First-principles data

formula & space group & method & L* value & CIE a* & CIELAB b* & colour coordinate C* (CIELAB) \\
\hline
ScVP & P4/nmm & r2SCAN meta-GGA & 76 & 3 & 6 & 7 \\
Sr2Rh3Si & R-3m & r2SCAN meta-GGA & 81 & -3 & 5 & 6 \\
Zn$_7$GaAl$_4$ & P$\bar{3}$m1 & r2SCAN meta-GGA & 93 & 1 & -2 & 2 \\
ScZr2In & P4/mmm & r2SCAN meta-GGA & 80 & 5 & 6 & 8 \\
TiRuIrIn & F$\bar{4}$3m & r2SCAN meta-GGA & 77 & 6 & -4 & 7 \\
Hf2CuAuGa2 & P3m1 & r2SCAN meta-GGA & 77 & 0.00 & 4 & 4 \\
face-centered cubic Ru & - & r2SCAN meta-GGA & 89 & -1 & -2 & 2 \\
Ba$_5$Ga$_3$Al$_2$Sn & P$\bar{6}$m2 & r2SCAN meta-GGA & 76 & 1 & 2 & 2 \\
DyNiSi$_2$ & Cmcm & r2SCAN meta-GGA & 75 & 0.00 & 3 & 3 \\
Y$_3$CuGa$_2$Al$_3$ & P$\bar{6}$2m & r2SCAN meta-GGA & 78 & 3 & 0.00 & 3 \\
Sc$_6$Zn$_5$Ga & Cmmm & r2SCAN meta-GGA & 76 & 2 & 3 & 4 \\
Mg6PdZn & I4/mmm & r2SCAN meta-GGA & 92 & 0.00 & -1 & 1 \\
Y$_4$PdAg$_3$ & P4/mmm & r2SCAN meta-GGA & 70 & 6 & 10 & 12 \\
Ca$_4$PtZn$_3$ & Pmm2 & r2SCAN meta-GGA & 82 & 1 & 6 & 6 \\
PdPt$_3$Cu$_2$ & Fddd & r2SCAN meta-GGA & 86 & 1 & 4 & 4 \\
La$_4$Mg & I4/m & r2SCAN meta-GGA & 88 & -1 & 3 & 3 \\